hexagonal NiIrRaSe6 [P-6m2] by rMS-RPBEl (remark: doubtful: the cell's symmetry or starting geometry may have kept it from a lower structure) → volume 27.2 Å³ per atom
hexagonal Sn2GePb [P-6m2], +1.6% biaxial strain in the (10-10) plane, other dimensions held by DFT (PBEsol) → density of states within about 0.2 eV of the Fermi level 0.204 states/eV per atom, energy relative to the unstrained cell 4.462 meV/atom, mean in-plane stress, positive in tension 1.444 GPa
triclinic C16H22Br6F2Sb2Sn [P-1] by r2SCAN+D3(BJ) → bulk modulus 9 GPa
trigonal BaSi2, -1% uniaxial strain along [1-100] by MS-PBEl → density of states within about 0.2 eV of the Fermi level 0.250 states/eV per atom, mean Fermi velocity 5.617 10⁵ m/s, energy relative to the unstrained cell 0.793 meV/atom, uniaxial stress, positive in tension -0.956 GPa
bct Sn [I4/mmm] by r2SCAN meta-GGA → bulk modulus 49 GPa; vs expt.: bulk modulus 56.65 GPa (body-centered tetragonal, high-pressure phase, extrapolated to zero pressure, diamond anvil XRD)
tetragonal Bi2In4SeS [I-4m2] by DFT (PBEsol) → density of states within about 0.2 eV of the Fermi level 0.307 states/eV per atom
triclinic SnCdAsP [P1] by r2SCAN meta-GGA → calculated band gap 0.00 eV
tetragonal AlInNa2Se4 [I-4] by DD-PBE0 → calculated smallest direct gap 3.209 eV
trigonal Zn5Hg3S6Se2 [P3m1], +1.6% biaxial strain in the (0001) plane by HSE06 hybrid DFT → calculated band gap 0.84 eV
C7H7ClO4 [P-1], +4.5% biaxial strain in the (010) plane by DSH → calculated smallest direct gap 5.922 eV
orthorhombic Hg3Pt3La2 [Amm2] by DFT (PBEsol) → volume 22.2 Å³ per atom
HfSi4C4Sn [Cm] by WC (remark: doubtful: it includes the strain energy of another functional's geometry) → formation energy 0.18 eV per atom
hexagonal ordered W0.25Mo0.75Se2 [P-6m2], -2% biaxial strain in the (0001) plane by r2SCAN+D3(BJ) → calculated smallest direct gap 1.595 eV
orthorhombic PdYGeSi [Cmcm], +0.5% biaxial strain in the (010) plane by DFT (PBEsol) → volume 18.4 Å³ per atom
orthorhombic SO2 [Aea2], at 2 GPa by r2SCAN+D3(BJ) → electron effective mass 1.92 electron masses
alpha-GeTe, +1.5% shear strain between [1-100] and [11-20] by HSE06 hybrid DFT → mean distance to the nearest neighbour 2.806 Å, shortest distance from Ge to its first shell of neighbours 2.806 Å, longest distance from Ge to its first shell of neighbours 3.268 Å